At the GGA-PBEsol level, NaMgBN2 (I-4m2) shows a highest zone-center phonon frequency of the computed cell of 1699 1/cm.
According to PET-OMat-S (machine-learned potential), Al2CTe (P-4m2) has a highest zone-center phonon frequency of the computed cell of 609.0 1/cm.